Computed values

Formula & Symmetry & System & Functional & ⟨d$_{NN}$⟩ [Å] & Distance between the top and bottom atomic planes of the slab [Å] & Smallest interatomic separation [Å] \\
\hline
trigonal Te(0001) surface & P3$_1$21, No. 152 & film 7.9 angstroms in thickness & PBE & 2.724 & 5.153 & 2.724 \\
hexagonal TiMoN$_2$(11$\bar{2}$0) surface & P$\bar{6}$m2, No. 187 & film 8.7 angstroms in thickness & PBE & 2.060 & 7.257 & 1.947 \\